{"compound": "ordered Mg₀.₅Zn₀.₅O", "space_group": "P-6m2, #187", "system": "+0.8% uniaxial strain along [0001]", "method": "rigid-ion Morse (force field)", "V/N [Å³ per atom]": 11.1}
{"compound": "SnNaS₂", "space_group": "R-3m, #166", "method": "GGA-PBEsol", "V/N [Å³ per atom]": 21.7}